DFT results

formula & symmetry & case & functional & calculated band gap [eV] \\
\hline
Ba$_{2}$AgSbO$_{6}$(100) slab & I4/m, tetragonal & 11.2 Å thick film & r²SCAN & 0.4 \\